Formula & Symmetry & Functional & ε2 at 0.5 eV excluding the intraband (Drude) term & ε2 at 0.75 eV excluding the intraband (Drude) term & ε2 at 1 eV excluding the intraband (Drude) term & ε2 at 1.25 eV excluding the intraband (Drude) term & ε2 at 1.5 eV excluding the intraband (Drude) term & ε2 at 2 eV excluding the intraband (Drude) term \\
\hline
Ti2Rh5Al & Pbam & r2SCAN meta-GGA & 63 & 42 & 32 & 28 & 27 & 35 \\